compound	space group	functional	calculated E_gap [eV]
Zn2AsBr	R3m	PW91	0.00